[DFT-PBEsol] L12 Ni3In: atomic volume = 12.5 Å³ per atom